First-principles data

rev-vdW-DF2 run on RuLaSrBaO6 (space group #146), under uniaxial strain of -1.5% in the [11-20] direction (remark: not the ground state) finished: maximum atom-resolved spin moment = 1.950 μB
optPBE-vdW run on AlGaB2Sb4 (space group #25), (001)-plane biaxial strain: +3% finished: V/N = 25.2 Å³/atom
r2SCAN+SOC run on TiRu3C2N2 (space group I4/mmm) finished: near-Fermi-level density of states (DOS, window half-width ≈ 0.2 eV) = 0.876 states/eV per atom
r²SCAN run on barium sodium oxide Ba2NaO3 (space group #71) finished: V/N = 18.5 Å³/atom
SevenNet-0 (machine-learned potential) run on gadolinium lithium oxide GdLiO2 (space group #166) finished: V/N = 16.0 Å³/atom
LDA run on Hg2Cd2SSeTe2 (space group #35) finished: enthalpy of formation = -0.30 eV per atom
BEEF-vdW run on titanium tin oxide Ti3SnO8 (space group #21) finished: E_mix (ref. TiO2 and SnO2, both I41/amd) = 18.63 meV per atom
r²SCAN run on Cs2KNa3H4F2 (space group C2) finished: average high-frequency dielectric constant = 2.562, n_avg (long-wavelength limit, mean over directions) = 1.601